DFT results

| compound | system | functional | remark | initial-state Ga 2p binding-energy shift (relative to the mean line inside the GaN) [eV] |
|---|---|---|---|---|
| HfO2 on (0001) GaN | model's only Ga atom bonded to three N and one H in the GaN in a stack | PBEsol on HSE06 geometries | atoms' shifts narrowly missed their lab check; one small model of the interface | -0.18 |